When hexagonal Gd2O3 (No. 164) (+1.8% shear strain between [11-20] and [1-100]) is calculated with PBEsol+SOC, the magnetization M is 2.78 Bohr magnetons per atom.